Q: What does LDA give for BaZn2P2 [P-3m1, trigonal] (remark: doubtful: the gap is so narrow that the bands may be inverted)?
A: The average electron effective mass is 0.29 m₀.

Task: estimate the HISS result for Cs2SnZn2Te4 [C2/m] (remark: doubtful).
Answer: average electron effective mass 0.29 m₀

Q: What does r2SCAN give for CuAl5O8 [F-43m]?
A: The average electron effective mass is 0.39 m₀.

Task: estimate the r2SCAN result for InAlBAs3 [Pmn21].
Answer: average electron effective mass 0.37 m₀

Task: estimate the LAK result for ordered Ga0.25Al0.75As0.5Sb0.5 [Cm, monoclinic].
Answer: average electron effective mass 0.16 m₀

Task: estimate the LDA result for ZnGe3O4 [Pmm2, orthorhombic].
Answer: average electron effective mass 0.68 m₀

Q: What does r2SCAN give for SnPbSi2O8 [C2/m, monoclinic]?
A: The average electron effective mass is 0.27 m₀.

Q: What does PBEsol give for Cs2AcLaS4 [P2/m, monoclinic] (remark: doubtful)?
A: The average electron effective mass is 0.55 m₀.

Task: estimate the PBEsol result for InAl2P2As [Cm, monoclinic] (remark: doubtful).
Answer: average electron effective mass 0.33 m₀

Task: estimate the PBEsol result for KCaSb [P63/mmc].
Answer: average electron effective mass 0.41 m₀

Task: estimate the PBEsol result for MgZn5TeSSe4 [Cm].
Answer: average electron effective mass 0.11 m₀

Q: What does r2SCAN+D3(BJ)-ATM give for RbCdSbF6 [P312, trigonal]?
A: The average electron effective mass is 1.08 m₀.

Task: estimate the PBEsol result for MgGa4As4Se [R3m, rhombohedral].
Answer: average electron effective mass 0.04 m₀

Q: What does rVV10 give for CoPb2I6 [C2/m, monoclinic]?
A: The average electron effective mass is 7.08 m₀.

Q: What does r2SCAN give for K3La3S3Te2Se [Cm, monoclinic] (remark: doubtful)?
A: The average electron effective mass is 0.69 m₀.

Task: estimate the WC result for K2ZrWO6 [Fm-3m, cubic] (remark: doubtful).
Answer: average electron effective mass 0.45 m₀

Q: What does PBEsol give for RbAuH2I4 [I222, orthorhombic]?
A: The average electron effective mass is 0.34 m₀.

Q: What does PBEsol give for BeCd3S2Te2 [Cm, monoclinic]?
A: The average electron effective mass is 0.12 m₀.

Task: estimate the r2SCAN result for Cs2SrGe2Se2S2 [C2/m, monoclinic].
Answer: average electron effective mass 0.35 m₀

Q: What does optB88-vdW give for K2N3Br [P4/mbm]?
A: The average electron effective mass is 0.82 m₀.

Task: estimate the vdW-DF2 result for Ca3CdO4 [Pmmm, orthorhombic].
Answer: average electron effective mass 0.35 m₀

Task: estimate the r2SCAN+rVV10 result for CaGa2As2O7 [R32, rhombohedral].
Answer: average electron effective mass 1.45 m₀

Task: estimate the BLYP result for K2HfH6 [P-62m].
Answer: average electron effective mass 2.01 m₀

Q: What does r2SCAN give for Al4NP3 [Cm, monoclinic]?
A: The average electron effective mass is 0.36 m₀.

Task: estimate the TASK result for CsHI2 [C2/c, monoclinic].
Answer: average electron effective mass 1.24 m₀

Task: estimate the r2SCAN+D3(BJ)-ATM result for Rb2Na2TiSe4 [C222, orthorhombic] (remark: doubtful).
Answer: average electron effective mass 2.09 m₀

Task: estimate the PBEsol+D3(BJ) result for AgInSnTe3Se [P1, triclinic].
Answer: average electron effective mass 0.08 m₀

Task: estimate the PBEsol result for CaMg3H4N4 [P2, monoclinic].
Answer: average electron effective mass 0.30 m₀

Task: estimate the HSE06 result for La4Y2O9 [P3m1, trigonal] (remark: doubtful).
Answer: average electron effective mass 1.07 m₀

Task: estimate the r2SCAN result for Au2HfCl2Br4 [C2/m].
Answer: average electron effective mass 0.43 m₀

Q: What does rVV10 give for Cu2ZrCl6 [R-3, rhombohedral] (remark: doubtful)?
A: The average electron effective mass is 1.86 m₀.

Q: What does rVV10 give for ZrSn2S2Se4 [P3m1, trigonal]?
A: The average electron effective mass is 0.47 m₀.